Computed values

With SevenNet-l3i5+D3(BJ) (machine-learned potential), we obtain for HfZrGeSiO8 [Pm] (remark: doubtful: the cell and its end members may not have kept one structure) an enthalpy of mixing ΔH_mix from the Pm end members Hf2GeSiO8 and Zr2GeSiO8 of 0.201 meV/atom.